Simulation summary

## Sr2InNbO6 [P21/c], at 600 K
r²SCAN results
frequency below which heat is carried in 100 nm grains (50%): 73 cm-1
frequency below which heat is carried in 100 nm grains (90%): 329 cm-1

## Ca₉Sn₃N₂ [P-3m1], temp. 300 K
r²SCAN results
frequency below which heat is carried in 100 nm grains (50%): 60 cm-1
frequency below which heat is carried in 100 nm grains (90%): 157 cm-1

## YMnGaO₅ [Pbam], temp. 300 K
r2SCAN+U results
frequency below which heat is carried in 100 nm grains (50%): 99 cm-1
frequency below which heat is carried in 100 nm grains (90%): 268 cm-1

## 4H-SnSe₂ [P6₃mc], temp. 600 K
r2SCAN+rVV10 results
frequency below which heat is carried in 100 nm grains (50%): 60 cm-1
frequency below which heat is carried in 100 nm grains (90%): 121 cm-1

## gamma-BiB₃O₆, temp. 600 K
r²SCAN results
frequency below which heat is carried in 100 nm grains (50%): 211 cm-1
frequency below which heat is carried in 100 nm grains (90%): 718 cm-1

## ZnSnTeO6 [P321], at 300 K
r²SCAN results
frequency below which heat is carried in 100 nm grains (50%): 68 cm-1
frequency below which heat is carried in 100 nm grains (90%): 196 cm-1

## PrScO3 [Pnma], at 600 K
r²SCAN results
frequency below which heat is carried in 100 nm grains (50%): 70 cm-1
frequency below which heat is carried in 100 nm grains (90%): 291 cm-1

## KGeH [P2₁/m], temp. 300 K
r2SCAN+rVV10 results
frequency below which heat is carried in 100 nm grains (50%): 55 cm-1
frequency below which heat is carried in 100 nm grains (90%): 112 cm-1